Computed values

A (100) thin film of Ga₂HfY₂ (approximately 14 Å thick, indexed in the ordered unit cell, with Pb on the outermost Ga sites) was studied in DFT (PBEsol), where its density of states within about 0.2 eV of the Fermi level equals 1.092 states/eV per atom.
A neutral aluminum monovacancy (site 1 of 4) in Al₈CaSr₃ (space group Cm, #8) (36 atoms/cell) was studied in DFT (r2SCAN), where its mean outward shift of the defect site's first shell of neighbours equals 0.071 Å and its largest shift of a host atom equals 0.129 Å.
Within PBEsol+DMFT, CGe₂La₂Mn₂ (space group C2/m, #12) is found to have a largest lasting moment of a d shell in the paramagnet of 0.704 μB, a largest instantaneous moment of a d shell of 2.103 μB and a mass enhancement of the quasiparticles of 1.578.
The (11-20) surface of cobalt aluminide (CoAl) (space group P3m1, #156) (6.7 Å thick film) was studied in DFT (PBEsol), where its work function equals 4.3 eV.
Within HSEsol, Cr₉Mo₂W₂ (space group R3m, #160) is found to have a density of states within about 0.4 eV of the Fermi level of 0.674 states/eV per atom and an energy of mixing from W4Cr9 and Mo4Cr9 in the R-3m structure of -0.609 meV/atom.
Magnesium substituting for rhodium in L12 Rh₃Ti (1-in-24 replacement) was studied in PET-OMat-S (machine-learned potential), where its substitution energy equals 0.4 eV.
The (010) surface of N₂NbOY (space group Pmc2₁, #26) (6.2 Å thick film) was studied in HISS, where its calculated band gap equals 2.9 eV.
Within DFT (PBEsol), neutral antisite platinum on the phosphorus sublattice in BaP₂Pt (space group P2/m, #10) (32 atoms/cell) is found to have a density of states within about 0.4 eV of the Fermi level of 0.223 states/eV per atom.
Within DFT (r2SCAN), neutral antisite magnesium on the aluminum sublattice (site 1 of 3) in Al₉Mg₅ (space group R-3m, #166) (56 atoms/cell) is found to have a mean outward shift of the defect site's first shell of neighbours of 0.074 Å and a largest shift of a host atom of 0.090 Å.
As₄Ga₃In₃Sb₂ (space group Pmm2, #25) was studied in PBEsol0+SOC, where its calculated widest gap near the Fermi level equals 0.729 eV and its calculated gap between filled and empty levels equals 0.729 eV.
The (010) surface of B₄Mn₂Ta (space group Immm, #71) (6.2 Å thick film) was studied in hybrid DFT (HSE06) (remark: doubtful), where its work function equals 4.9 eV.
Within EV93, a (110) thin film of Pt₄Ta₃ (approx. thickness 7 Å, Mo instead of the outermost Ta) is found to have a density of states within about 0.2 eV of the Fermi level of 0.910 states/eV per atom, a spin polarisation near the Fermi level of 3.83 % and a largest spin moment on one atom of 1.005 μB.